DFT results

Task: estimate the rSCAN result for ZrWAlC [P-3m1] (P3m1 order with 17% unlike pairs) (remark: doubtful: it includes the strain energy of another functional's geometry).
Answer: ΔEf -0.4 eV atom⁻¹

Task: estimate the PBEsol result for monoclinic GeSi2N4 [Pm, No. 6] (under biaxial strain of -1% in the (100) plane).
Answer: electron band mass 0.41 m_0

Task: estimate the PBE result for cubic CsKAgLaCl6 [F-43m, No. 216].
Answer: ΔEf -1.9 eV atom⁻¹

Task: estimate the PBEsol result for cubic Cs2GeI6 [Fm-3m, No. 225] (-1.2% [110] uniaxial strain).
Answer: lowest zone-centre optic mode frequency (negative when imaginary) 13.73 cm-1